First-principles data

With r2SCAN with semicore states, we obtain for an In atom (bonded to 6 O at 2.02 to 2.37 Å) in amorphous InGaZnO4 (cooled at 270 K/ps) (defect-free, quenched sample 3) (remark: such values missed their lab check, which had only other elements; a learned potential made the glass) a QCC C_Q for In-115 of -243 MHz.